Computed values

| compound | system | functional | remark | result |
|---|---|---|---|---|
| pristine W(110) | bis(cyclopentadienyl)dihydridomolybdenum adsorbed on a full inhibitor layer of aniline (bound by aniline → C6H6N* + ½ H2; 2.7 per nm²), 10 Pa gas pressure, 1.48 nm² cell | transition-state theory on rev-vdW-DF2//r2SCAN+rVV10 | not checked against measurements; with estimated vibrations | log10(equilibrium coverage) of the molecularly adsorbed species at 250 °C, as a fraction of sites and with reactions neglected -6.3 |
| amorphous HfO2 surface bearing 6.7 OH groups per nm² | reaction Si3H8 → SiH2(SiH3)* + SiH3*, 10 Pa gas pressure, 1.19 nm² cell | transition-state theory on HSE06-D3(BJ)//r2SCAN+rVV10 | r2SCAN+rVV10 missed its lab check on sticking probabilities; a higher saddle may lie on the way; a lower path may exist; one patch of a glass that a learned potential made; other bonds change too; with estimated vibrations | log10(k/s⁻¹) from the adsorbed state at 250 °C 1.4 |
| hydroxylated α-cristobalite SiO2(101) (4.9 single silanols/nm²) | reaction O-H* + HfCl4 → O-HfCl3* + HCl at a full inhibitor layer of (dimethylamino)trimethylsilane (bound by SiMe3(NMe2) + H* → SiC3H9* + C2H7N; 2.5 per nm²), less one molecule per cell,, 10 Pa gas pressure, 1.63 nm² cell | transition-state theory on r2SCAN+rVV10 | not checked against measurements; from a constrained structure, not a true saddle; with estimated vibrations | log10 of the net rate per site in s⁻¹ at 150 °C, for this reaction in the absence of competing ones 4.1; log10 of the net rate per site in s⁻¹ at 250 °C, for this reaction in the absence of competing ones 3.8; log10 of the net rate per site in s⁻¹ at 350 °C, for this reaction in the absence of competing ones 3.3 |
| pristine Ru(10-10) | reaction [C5H14NSi]* + Hf(NMe2)4 → NMe2* + [C5H14NSi]Hf(NMe2)3* (Hf(NMe2)4 = tetrakis(dimethylamido)hafnium) at a full inhibitor layer of (dimethylamino)trimethylsilane (bound by SiMe3(NMe2) → SiC5H14N* + ½ H2; 2.2 per nm²), 10 Pa gas pressure, 0.92 nm² cell | transition-state theory on optB88-vdW//r2SCAN+rVV10 | not checked against measurements; a structure isn't fully relaxed; crowded by its periodic images; from a constrained structure, not a true saddle; its electronic state is in doubt; r2SCAN+rVV10's magnetism here may be an artefact; with estimated vibrations | log10(k/s⁻¹) from the adsorbed state at 250 °C -24.1 |
| bare TiN(100) | reaction RuCpEt(CO)2 → Ru(C5H5)(CO)2* + Et* (RuCpEt(CO)2 = dicarbonyl(cyclopentadienyl)(ethyl)ruthenium) at a full inhibitor layer of aniline (bound by aniline → C6H6N* + ½ H2; 4.5 per nm²), less one molecule per cell,, 1.78 nm² cell, gas at 10 Pa | transition-state theory on optB88-vdW//r2SCAN+rVV10 | not checked against measurements; the product can fall back, so it assumes a further step that takes 1 s; with estimated vibrations | log10 of the net rate per site in s⁻¹ at 150 °C, for this reaction in the absence of competing ones -14.7; log10 of the net rate per site in s⁻¹ at 250 °C, for this reaction in the absence of competing ones -14.7; log10 of the net rate per site in s⁻¹ at 350 °C, for this reaction in the absence of competing ones -14.7 |